Calculated properties

| compound | space group | system | theory | solution energy of As [eV] | arsenic solution energy E_sol at saturation [eV] | misfit volume of As [Å³] |
|---|---|---|---|---|---|---|
| Ta4NbC4 | I4/m | dilute As solute | r²SCAN | 3.03 | 4.03 | 13.4 |
| B20 CoSi | P213 | dilute As solute | r²SCAN | 0.64 | 1.05 | 3.1 |